Simulation summary

We ran HISS on N on C's site near the interface of nitrided SiO2 on the polar faces of 4H-SiC (depth 6.4 Å into 4H-SiC measured from interface 1, the (0001) Si face of 4H-SiC facing nitrided SiO₂) (remark: one site in one model; shallow levels aren't counted) and found that its stable charge state q for all Fermi levels in the 4H-SiC gap is 1 e.